Compound; Space group; System; Functional; Remark; Mean electron effective mass [m_e]
Ge4SSe3; Cc, #9; -; rev-vdW-DF2; -; 0.25
CaLiBr3; Pm-3m, #221; -; DFT (LDA); -; 0.44
W2ZnMgO8; P2, #3; biaxially strained by +3% in the (001) plane; DFT (PBE); -; 1.45
InScN2; P4/mmm, #123; uniaxially strained by +0.5% along [110]; DFT (LDA); doubtful; 0.23
AlGaN2; Cm, #8; biaxially strained by -1.2% in the (100) plane; DFT (PBE); -; 0.24
SbTiNbO6; P-1, #2; (001)-plane biaxial strain: +1%, cell clamped out of plane; DFT (PBEsol); doubtful: the result may have an error that comes from the set-up or the analysis; 1.34
TiSnSr2O6; Pmm2, #25; -; DFT (r2SCAN); doubtful; 1.07
AlYN2; P4/mmm, #123; -; DFT (PBEsol); -; 0.10
Ga3AlP3As; Cm; +3% biaxial strain in the (001) plane; DFT (r2SCAN); doubtful; 0.22
HfZrSr2O6; I4/m, #87; -; vdW-DF-C09; -; 0.66
AlBN2; P3m1; -; WC; -; 0.49
GeSnS2Se2; -; nanosheet, biaxial in-plane strain ε = +2.4%; DFT (PBE); -; 0.32